[RPBE on r2SCAN geometries] NbN (niobium(III) nitride) (#187), Bi dissolved, chemical potentials bounded by the elemental phases or spontaneous vacancy formation, competing compounds not considered (remark: the same calculation in r2SCAN missed its lab check; this route is in doubt): Nb-rich equilibrium activation enthalpy of diffusion via V_N, with its most stable site as the zero of energy = 8.33 eV, equilibrium activation energy Q for diffusion via N vacancies in the N-rich limit, measured from its lowest-energy site = 14.06 eV